Computed values

single oxygen vacancy flanked by 2 N that substitute for 2 O, near the interface of amorphous HfO2 on amorphous SiO2, in the amorphous HfO2, 0.3 Å away from interface 1 by TASK (remark: one site in one model; involves a charge at which two N have bonded as N2 or its anion; the defect moves or rebonds away from this site; an unsure charge correction; the same calculation in HSE06 missed its lab check) => transition level above valence band of amorphous HfO2 (+6/+5) 0.62 eV, transition level above valence band of amorphous HfO2 (+5/+4) 1.19 eV
V_O near the a-HfO2/a-Al2O3 interface, 3.0 Å from interface 1 in a-Al2O3, coordinated by 3 Al by r²SCAN (remark: one site in one model; a metastable level in HSE06; not converged with the cell's size; the same calculation in HSE06 missed its lab check) => transition level above valence band of amorphous HfO2 (+1/0) 3.19 eV